O vacancy near the amorphous Al2O3/amorphous InGaZn4O7 interface, z = 4.1 Å into a-Al2O3 (z = 0 at interface 1), bonding neighbors: 3 Al by HSE (remark: one site in one model; shallow levels aren't counted; the defect moves or rebonds away from this site; a lower structure may be missing) -> stable charge across the gap of amorphous InGaZn4O7 2 e
V_O + H near the interface of a-HfO2 on a-InGaZn4O7, 1.8 angstroms inside the HfO2 (amorphous) from interface 1 by HISS (remark: one site in one model; shallow levels aren't counted; the passivant doesn't stay bonded at the defect) -> stable charge across the gap of amorphous InGaZn4O7 3 e